crystal, system, functional, remark, quadrupole coupling C_Q of ¹⁷O [MHz]
low-density a-InGaZnO₄ (ρ = 5.53 g/cm³), "O atom (bonded to 1 In, 2 Ga and 1 Zn; 3.40 Å from the defect) at an O vacancy (charge +2; the missing O was bonded to 2 In, 1 Ga and 1 Zn; nearest metals Ga at 2.2 Å, In at 2.3 Å, In at 2.6 Å, Zn at 3.7 Å and Zn at 3.7 Å)", HSE06 on r²SCAN geometries, such values missed their lab check; a learned potential made the glass; includes a lasting rearrangement of the glass, -4.00